DFT results

r²SCAN+rVV10 gives C23H45N3O3 (P1) a valence-band separation E_v1 − E_v2 of 0.03 eV.

DFT (r2SCAN) predicts that cadmium sulfite (CdSO₃) (P2₁/c) has a valence-band separation E_v1 − E_v2 of 0.16 eV.

DFT (r2SCAN) predicts that zinc selenate (ZnSeO₄) (Pmn2₁) has a valence-band separation E_v1 − E_v2 of 0.00 eV.

r²SCAN+rVV10 predicts that RbTmSnCl₆ (P312) has a valence-band separation E_v1 − E_v2 of 1.45 eV.

DFT (r2SCAN) predicts that CaAsO2I (P21/m) has a valence-band separation E_v1 − E_v2 of 0.00 eV.

r²SCAN+rVV10 gives Mg3CdTe4 (P-4m2) a valence-band separation E_v1 − E_v2 of 0.00 eV.

DFT (r2SCAN) predicts that Sr2Si2O5(OH)2·H2O (Fdd2) has a valence-band separation E_v1 − E_v2 of 0.00 eV.

r²SCAN+rVV10 gives C7H4O3S (P21/c) a valence-band separation E_v1 − E_v2 of 0.00 eV.